First-principles data

compound & system & method & remark & intensity-weighted average harmonic wavenumber [cm-1] \\
\hline
H-saturated Si(100)-2×1 (two H per dimer, one on each Si) & band of the bend of CH bonded to two C (the 5th highest in wavenumber of 7 such; 2 modes per cell) at the reacting site after the step Si-H* + CoCp2 → Si-C5H5* + CoH(C5H5), supercell cross-section 1.2 nm² & rev-vdW-DF2 & the product may have lower forms & 897 \\
α-cristobalite SiO2(101) with 4.9 single silanols per nm² & band of the bend of CH bonded to two C and Hf (the 2nd highest in wavenumber of 6 such; 2 modes per cell) at the reacting site before the step O-Hf(C5H5)2Cl* + H2O → O-Hf(C5H5)2(OH)* + HCl (earlier: HfCp2Cl2 binds at O-H and loses Cl as HCl), 1.6 nm² cell & rev-vdW-DF2 & such values missed their lab check in r2SCAN+rVV10 & 1247 \\